| compound | symmetry | system | theory | remark | result | experiment |
|---|---|---|---|---|---|---|
| c-boron arsenide (110) | - | 20.4 Å film | PBE | - | mean distance to the nearest neighbour 2.065 Å; distance between the film's outermost nuclei 19.04 Å; shortest distance between two atoms 2.008 Å | - |
| Li2LaAl | Fm-3m | neutral Li vacancy, 32-atom cell, from the pure elements | r2SCAN | doubtful: it includes the strain energy of another functional's geometry | defect formation energy 0.67 eV | - |
| cubic aluminum nitride (AlN) | F$\bar{4}$3m, no. 216 | (110) slab, 6.2 Å film | r2SCAN | - | electron affinity 2.97 eV | AlN (wurtzite, P63mc): electron affinity 1.9 eV (298 K) |
| tetragonal BaSrHfZrO$_{6}$ (100) | I$\bar{4}$, no. 82 | 11.7 Å film | PBE | - | mean distance to the nearest neighbour 2.146 Å; distance between the film's outermost nuclei 10.83 Å; shortest distance between two atoms 1.934 Å | - |
| trigonal HfSeTe | P3m1, no. 156 | 2D sheet, 2 layers | LDA | doubtful | work function 5.14 eV | - |
| orthorhombic NbMoSe$_{4}$ | Pmma, no. 51 | - | r²SCAN+D3(BJ)-ATM | - | calculated band gap 0.00 eV | - |
| Fe | Fm-3m | (110) surface, 3.6 Å film | PBEsol | doubtful | mean distance to the nearest neighbour 2.243 Å; distance between the film's outermost nuclei 2.188 Å; shortest distance between two atoms 2.188 Å | - |
| CsGaS$_{2}$-mC16 | - | - | PBE0@PBE | - | calculated band gap 5.01 eV | - |
| orthorhombic hafnium germanate (HfGeO$_{4}$) | Cmmm, no. 65 | - | PBE0@PBE | - | calculated widest gap near the Fermi level 3.974 eV; calculated gap between filled and empty levels 3.974 eV | - |
| Pt5S2Se8 | P-3m1 | - | SCAN | - | density of states within about 0.4 eV of the Fermi level 0.170 states/eV per atom | - |
| orthorhombic YSc$_{2}$N$_{3}$ (010) | Immm, no. 71 | 9.4 Å film | revPBE | doubtful: it includes the strain energy of another functional's geometry | surface energy 1.00 J/m² | - |
| titania-II (001) | - | 7.3 Å film | LDA | - | electron affinity 4.87 eV | TiO2 (phase not stated): electron affinity 4 eV |